Simulation summary

Formula; Space group; System; Theory; Remark; Formation energy [eV]
Mg5Zn; P4/mmm, no. 123; neutral Mg monovacancy (V_Mg) (site 2 of 3), 54-atom supercell, Zn-rich conditions; hybrid DFT (HSE06); doubtful: it includes the strain energy of another functional's geometry; 0.86
K2ZnO2; Ibam, no. 72; neutral interstitial Kr (Kr_i), 30-atom supercell, referenced to the pure elements; DFT (r2SCAN); -; 2.98
Al5As2Sb3; R3m; neutral As-on-Sb antisite (site 2 of 3), 40-atom cell, from the pure elements; hybrid DFT (HSE06); doubtful: it includes the strain energy of another functional's geometry; -0.67
Ge2Sb4SeTe7; Pm, no. 6; neutral Sb on the Ge site (Sb_Ge) (site 1 of 2), 28-atom supercell, referenced to the pure elements; rVV10; -; 0.33
ScZrSnC; P-6m2, no. 187; neutral Sc on the Zr site (Sc_Zr), 32-atom supercell, referenced to the pure elements; TM; doubtful: it includes the strain energy of another functional's geometry; 0.35
GaAl5As3Sb3; Pm, no. 6; neutral Al on the Sb site (Al_Sb) (site 2 of 3), 48-atom supercell, referenced to the pure elements; DFT (r2SCAN); -; 2.80
Sr2AgCu3Sb4; P-4m2; neutral Cu vacancy (4-fold site), 30-atom cell, from the pure elements; DFT (r2SCAN); -; 0.22
NiTl2PbO6; C2; neutral Tl vacancy, 30-atom cell, from the pure elements; r²SCAN+rVV10; doubtful: it includes the strain energy of another functional's geometry; 3.97